| compound | system | method | remark | result |
|---|---|---|---|---|
| AlBr2Cl on Al/Sc-terminated Al3Sc(111) | - | r²SCAN+rVV10//rev-vdW-DF2 | the same calculation in rev-vdW-DF2 missed its lab check | adsorption energy, with more negative values meaning stronger binding -2.04 eV; E_form using solid Al and HBr, HCl and H2 gases as references -5.16 eV |
| C2H4 on the (10-15) surface of ruthenium | - | rev-vdW-DF2 | this method missed its lab check | adsorption energy, with more negative values meaning stronger binding -1.78 eV; energy of formation from CH4(g) and H2(g) 0.58 eV |
| Mo(NtBu)2(NMe2)2 adsorbed on bare Co(0001) | coverage 0.68 per nm², intact | r²SCAN+rVV10 | this method missed its lab check; partly dissociated, with a bond stretched by over 18% | E_ad (negative values indicate attraction to the surface) -2.83 eV |
| Hf[N(CH3)2]4 on pristine Pd(111) | coverage 0.95 × 10¹⁴ cm⁻², molecular state | vdW-DF2 | the same calculation in r2SCAN+rVV10 missed its lab check | E_ad (negative values indicate attraction to the surface) -1.93 eV |
| GeH4 on β-Si3N4(0001) with surface coverages of 6.0 OH/nm² and 6.0 NH/nm² | coverage 0.67 × 10¹⁴ cm⁻², molecular state | RPBE-D3//r²SCAN+rVV10 | not checked against measurements; the surface is metastable, as it has a lower form | E_ad (negative values indicate attraction to the surface) -0.26 eV |
| Cl2 adsorbed on amorphous HfO2 with 6.7 OH per nm² | coverage 0.84 per nm², intact | ωB97M-V//r²SCAN+rVV10 | not checked against measurements; one small patch, and a learned potential made the glass | E_ad (negative values indicate attraction to the surface) -0.39 eV |
| NH2 on amorphous Al2O3 with 7.2 OH/nm² | coverage 0.90 × 10¹⁴ cm⁻², molecular state | ωB97M-V//r²SCAN+rVV10 | not checked against measurements; one small patch, and a learned potential made the glass; the surface is metastable, as it has a lower form | E_ad (negative values indicate attraction to the surface) -0.98 eV |
| Si(100)-(2×1) with one H on each dimer atom and adsorbed SOCl2 | coverage 0.85 × 10¹⁴ cm⁻², molecular state | RPBE-D3//r²SCAN+rVV10 | not checked against measurements; at best metastable, as a reacted form is lower in r2SCAN+rVV10 | E_ad (negative values indicate attraction to the surface) -0.30 eV |
| adsorbed F atom on AlN(10-10) with every outermost Al capped by one NH2 and every outermost N by one H | 1.08 adsorbates per nm² | rev-vdW-DF2//r²SCAN+rVV10 | not checked against measurements | E_ad (negative values indicate attraction to the surface) -2.78 eV; adsorption energy using one-half the total energy of free F2 as the zero -1.60 eV |
| atomic F adsorbed on Si-terminated hexagonal MoSi2(10-11) | - | optB88-vdW//rev-vdW-DF2 | the same calculation in rev-vdW-DF2 missed its lab check | adsorption energy, with more negative values meaning stronger binding -5.12 eV; energy of formation from HF(g) and H2(g) -1.32 eV |
| HNEt2 adsorbed on bare anatase TiO2(101) | coverage 0.86 × 10¹⁴ cm⁻², molecular state | ωB97M-V//r²SCAN+rVV10 | - | E_ad (negative values indicate attraction to the surface) -1.58 eV |
| atomic N adsorbed on α-cristobalite SiO2(101) with 2.4 OSiMe3 and 2.4 OH per nm² | coverage 0.61 per nm² | ωB97M-V//r²SCAN+rVV10 | not checked against measurements; one of several forms of this termination; at best metastable, as a reacted form is lower in r2SCAN+rVV10 | E_ad (negative values indicate attraction to the surface) -0.13 eV; adsorption energy using one-half the total energy of free N2 as the zero 4.88 eV |
| acetic acid adsorbed on Ge(100)-(2×1), with one H on each dimer atom | coverage 0.78 × 10¹⁴ cm⁻², molecular state | r²SCAN+rVV10 | not checked against measurements | E_ad (negative values indicate attraction to the surface) -0.38 eV |
| pyridine adsorbed on Si0.5Ge0.5(100)-(2×1), with one H on each dimer atom | coverage 0.82 × 10¹⁴ cm⁻², molecular state | r²SCAN+rVV10 | not checked against measurements; one random arrangement of the alloy | E_ad (negative values indicate attraction to the surface) -0.32 eV |
| SiCl4 adsorbed on Si-terminated tetragonal WSi2(112) | - | rev-vdW-DF2 | this method missed its lab check | adsorption energy, with more negative values meaning stronger binding -0.41 eV; formation energy E_f with respect to gaseous HCl, SiH4 and H2 -3.57 eV |
| atomic Cl adsorbed on Ni/Si-terminated NiSi(111) precovered with 6.9 Cl per nm² | lateral cell area: 1.16 nm² | r²SCAN+rVV10//rev-vdW-DF2 | the same calculation in rev-vdW-DF2 missed its lab check on clean surfaces; the layer rearranges into a higher form than its reference, and a lower one may exist | adsorption energy, with more negative values meaning stronger binding -3.09 eV; change in adsorption energy relative to the clean surface (positive = weaker binding) 0.89 eV |
| adsorbed C2H2 on Rh(111) with preadsorbed B at 23.8 atoms/nm² | lateral cell area: 1.01 nm² | optB88-vdW//rev-vdW-DF2 | the same calculation in rev-vdW-DF2 missed its lab check on clean surfaces; the surface itself rearranges; the layer rearranges into a lower form than its reference; the layer has a lower arrangement that the search missed | adsorption energy, with more negative values meaning stronger binding -3.48 eV; change in adsorption energy relative to the clean surface (positive = weaker binding) -0.77 eV |
| GaEt3 adsorbed on hydroxylated wurtzite ZnO(10-10), with 3.0 terminal OH, 3.0 bridging OH and 3.0 H2O per nm² | coverage 0.75 × 10¹⁴ cm⁻², molecular state | rev-vdW-DF2//r²SCAN+rVV10 | not checked against measurements | E_ad (negative values indicate attraction to the surface) -0.90 eV |
| H2 adsorbed on Mo(110) precovered with 2.3 (Cp) per nm² | 1.75 nm² cell | optB88-vdW//rev-vdW-DF2 | the same calculation in rev-vdW-DF2 missed its lab check on clean surfaces; an adsorbed state may be short-lived | adsorption energy, with more negative values meaning stronger binding -0.43 eV |
| surface-bound SiCl3CH2CHCH2 on silicon-terminated NiSi2(111) | - | optB88-vdW//rev-vdW-DF2 | the same calculation in rev-vdW-DF2 missed its lab check | adsorption energy, with more negative values meaning stronger binding -1.26 eV; E_form using CH4, SiH4, HCl and H2 gases as references -0.95 eV |
| ClF3/bixbyite-In2O3(111) (clean surface) | coverage 0.56 × 10¹⁴ cm⁻², molecular state | r²SCAN+rVV10 | not checked against measurements; partly dissociated, with a bond stretched by over 18%; at best metastable, as a reacted form is lower in r2SCAN+rVV10 | E_ad (negative values indicate attraction to the surface) -1.75 eV |
| adsorbed HfCl4 on a bare monoclinic ZrO2 (001) surface | coverage 0.93 × 10¹⁴ cm⁻², molecular state | r²SCAN+rVV10 | not checked against measurements; partly dissociated, with a bond stretched by over 18%; the surface is metastable, as it has a lower form; a bond of the surface opens | E_ad (negative values indicate attraction to the surface) -4.29 eV |
| C2H5OH adsorbed on bare Ti(0001) | coverage 0.84 × 10¹⁴ cm⁻², molecular state | vdW-DF2 | the same calculation in r2SCAN+rVV10 missed its lab check; at best metastable, as a reacted form is lower in r2SCAN+rVV10 | E_ad (negative values indicate attraction to the surface) -0.92 eV |
| aniline adsorbed on a free monolayer of WS2 | coverage 0.72 per nm², intact | HSE06-D3//r²SCAN+rVV10 | not checked against measurements | E_ad (negative values indicate attraction to the surface) -0.88 eV |
| N2 adsorbed on Al-terminated Al3Ta(110) | - | rev-vdW-DF2 | this method missed its lab check | adsorption energy, with more negative values meaning stronger binding -0.12 eV; energy of formation from NH3(g) and H2(g) 1.57 eV |
| HfCp2Cl2 adsorbed on bare Cu2O(111) | coverage 0.81 × 10¹⁴ cm⁻², molecular state | RPBE-D3//r²SCAN+rVV10 | not checked against measurements; partly dissociated, with a bond stretched by over 18% | E_ad (negative values indicate attraction to the surface) -2.62 eV |
| AlH(CH3)F adsorbed on Al-terminated RuAl(100) | - | optB88-vdW//rev-vdW-DF2 | the same calculation in rev-vdW-DF2 missed its lab check | adsorption energy, with more negative values meaning stronger binding -2.37 eV; E_form using solid Al and CH4, HF and H2 gases as references -2.89 eV |
| acetylacetone (enol) adsorbed on bare β-Ga2O3(010) | coverage 0.73 per nm², intact | RPBE-D3//r²SCAN+rVV10 | the surface is metastable, as it has a lower form; at best metastable, as a reacted form is lower in r2SCAN+rVV10; a bond of the surface opens | E_ad (negative values indicate attraction to the surface) -1.55 eV |
| hexafluorobutadiene adsorbed on hydroxylated rutile SnO2(110), with 4.7 terminal OH and 4.7 bridging OH per nm² | coverage 0.78 × 10¹⁴ cm⁻², molecular state | RPBE-D3//r²SCAN+rVV10 | not checked against measurements; electrons probably enter the slab's conduction band, so it's sensitive to the cell and method; a lower structure may have been missed; depends on the slab's thickness; a bond of the surface opens | E_ad (negative values indicate attraction to the surface) -0.63 eV |
| tBuOH adsorbed on bare Cu(111) | coverage 1.14 × 10¹⁴ cm⁻², molecular state | r²SCAN+rVV10 | this method missed its lab check | E_ad (negative values indicate attraction to the surface) -0.74 eV |
| CH3CHCHC(CH3)O on Co/Si-terminated CoSi(100) | - | optB88-vdW//rev-vdW-DF2 | the same calculation in rev-vdW-DF2 missed its lab check | adsorption energy, with more negative values meaning stronger binding -2.19 eV; formation energy E_f with respect to gaseous CH4, H2O and H2 3.12 eV |
| N2 adsorbed on Mo/N-terminated β-Mo2N(001) | - | optB88-vdW//rev-vdW-DF2 | the same calculation in rev-vdW-DF2 missed its lab check | adsorption energy, with more negative values meaning stronger binding -1.38 eV; energy of formation from NH3(g) and H2(g) 0.17 eV |